- Ga2AsP [Cm]: SCAN (remark: doubtful: it includes the strain energy of another functional's geometry) energy of mixing from GaAs and GaP in the P63mc structure 7.338 meV/atom